First-principles data

O vacancy near the interface of SiO2 on 4H-SiC, polar (0001)/(000-1) faces, 0.9 Å inside the amorphous SiO2 layer from interface 1, which it forms with the Si face ((0001)) of 4H-SiC, at a site with 2 bonds to Si; HISS (remark: one site in one model; the same calculation in HSE06 missed its lab check); effective correlation energy U for defect charge q = +1: -1.23 eV
Hf-O bond breaking by OH⁻(aq) in HfO2 modeled as a Hf(OH)3-OHf(OH)3 cluster, 3 more waters included explicitly, 1 mol dm⁻³ etchant, proceeds by hydrolysis; ωB97M-V/SMD//B3LYP-D4 (remark: this method missed its lab check; the metal has fewer neighbors than in many solids, so may react far more easily than its film; the metal may hold too few waters; ωB97M-V's barriers on metals are below measured ones; forms with a further bridge, which can be much lower, were left out); effective activation Gibbs energy at 25 °C (maximum rise above the lowest preceding minimum, reactants included): 55.5 kJ mol⁻¹; log10 of the Eyring rate constant per bond (s⁻¹) at 25 °C and 1 M etchant: 3.1